Computed values

PBEsol gives LuAu2In [Fm-3m] a DOS within ~0.4 eV of E_F of 0.365 states/eV per atom.

PBEsol predicts that the (11-20) face of trigonal AuBiInNi2 [No. 156] (6.5 Å thin film) has a DOS within ~0.2 eV of E_F of 0.611 states/eV per atom.

PBE gives a neutral Ga antisite on the Te site in a sheet of GaInSeTe (36-site supercell) a net spin magnetic moment per cell of 1 μB and a largest atomic spin magnetic moment of 0.103 μB.

PBEsol predicts that the (11-20) face of trigonal Co2Cu [No. 164] (3.7 Å thin film) has a surface formation energy of 2.5 J/m2.

PBEsol gives Ge incorporated on the Si sublattice (3-fold site) in orthorhombic SiSn [No. 40] (1 out of 16) a substitutional energy of -0.2 eV.

PET-OMAD-S+D3(BJ) (machine-learned potential) predicts that a 2D slab of S5Sc6Se3Te (remark: doubtful: the cell and its end members may not have kept one structure) has a ΔE_mix vs. isostructural 2D Sc2SeTe2 and 2D Sc2SeS2 of -1.677 meV atom⁻¹.

MACE-MPA-0 (machine-learned potential) gives Al incorporated on the Si sublattice (site 1 of 2) in monoclinic AuLa2Pt3Si4 [No. 5] (1 out of 12) a substitutional energy of -0.2 eV.

LDA predicts that a sheet of Ge4Se3S has a mean nearest-neighbour (NN) spacing of 2.460 Å, a thickness excluding van der Waals radii of 2.642 Å, a unit cell dimension a of 7.742 Å, a cell length b of 7.983 Å, an average distance d_avg from Se to the 5 nearest atoms of 2.731 Å and an average distance d_avg from S to the 5 nearest atoms of 2.700 Å.

PBEsol gives the (11-20) surface of MgAl [R-3m] (9.2 Å film) a DOS within ~0.2 eV of E_F of 0.413 states/eV per atom.

PBE predicts that a neutral S vacancy (next to 3 Cu and 1 Ga) in trigonal copper gallium sulfide [No. 156] (-4.5% biaxial strain in the (0001) plane, 36-atom supercell) (remark: doubtful: the average over energy may be far from the value at the Fermi level itself, and can even change the other way) has a DOS within ~0.4 eV of E_F of 0.126 states/eV per atom.

PBE+D3(BJ) gives a 2D slab of monoclinic Hf2Nb2S10Zr [No. 8] (1 monolayer) a cleavage energy E_cl of 0.5 J/m2.

PBE+D3(BJ) predicts that a neutral Se antisite on the S site (site 1 of 2) in trigonal GeSSe [No. 156] (relative to the pure elements, supercell of 24 atoms) has a formation enthalpy of 0.2 eV.

PBE gives monoclinic HfMn2Sb2Ta3 [No. 6] a density ρ of 12.65 g/cm^3, a mean nearest-neighbour (NN) spacing of 2.649 Å, a unit cell dimension a of 5.134 Å, a cell length b of 5.310 Å, a lattice parameter c of 5.175 Å and a β angle of the conventional unit cell of 91.47 degrees.

PBEsol gives MoRu [P-6m2] a unit cell dimension a of 2.739 Å, a lattice parameter c of 4.402 Å, a density ρ of 11.44 g/cm^3, a mean nearest-neighbour (NN) spacing of 2.710 Å and a shortest interatomic contact of 2.710 Å.

PBE predicts that the (100) face of beta-tin [No. 141] (8.9 Å thin film) (remark: doubtful: the k-mesh, or the interpolation on it, may be too coarse) has a DOS within ~0.2 eV of E_F of 0.614 states/eV per atom.

PBE gives a neutral Au vacancy (next to 9 Au and 3 Sn) in Au5Sn [R32] (24-atom cell) an average outward relaxation of the first-neighbor shell around the defect of -0.060 Å and a largest host-atom relaxation distance of 0.105 Å.

PBE predicts that rhombohedral LaO6ScY2 [No. 146] has a computed largest gap near E_F of 4.311 eV and a computed HOMO-LUMO gap of 4.311 eV.

WC gives a slab model of the (10-10) surface of silver (approximately 7 Å thick, with Al on the outermost Ag sites) a WF of 4.5 eV.

HSE06 predicts that a neutral O vacancy (site 2 of 4) in orthorhombic HZO [No. 59] (48-site supercell) has a computed largest gap near E_F of 3.438 eV and a computed HOMO-LUMO gap of 2.079 eV.

PET-OMat-S (machine-learned potential) predicts that the (100) face of tetragonal GeNiPd [No. 129] (5.4 Å thin film) has a surface formation energy of 1.4 J/m2.

PBE predicts that monoclinic Pb8SSe3Te4 [No. 12] has an E_form of -0.5 eV atom⁻¹.

PBEsol predicts that a neutral P self-interstitial in wurtzite boron phosphide [No. 186] (36-atom simulation cell, B-rich chemical potentials) (remark: doubtful: it includes the strain energy of another functional's geometry) has a formation enthalpy of 7.7 eV.

PBEsol gives Si2As2O [Cmc21] an E_form of -0.7 eV atom⁻¹.

LDA predicts that a 2D slab of 1T-chromium ditelluride (number of layers: 4) has a DOS within ~0.2 eV of E_F of 0.556 states/eV per atom, a near-E_F spin polarization of 51.96 % and a largest atomic spin magnetic moment of 3.085 μB.